Simulation summary

PET-OMAD-S (machine-learned potential) run on InAl3N4 (space group Pm) finished: volume = 11.6 Å³ per atom
PET-OMAD-S (machine-learned potential) run on CaPdAgGa (space group R3m) finished: Hill shear modulus = 22.47 GPa, isotropic Young's modulus in the Voigt–Reuss–Hill (VRH) scheme = 59.02 GPa, single-crystal elastic constant C11 = 119.9 GPa, single-crystal elastic constant C12 = 70.59 GPa, single-crystal elastic constant C13 = 27.82 GPa, single-crystal elastic constant C33 = 51.00 GPa